Q: What does SevenNet-0 (machine-learned potential) give for ordered Hf₀.₂₅Zr₀.₇₅N (No. 123)?
A: The B_0 is 267 GPa.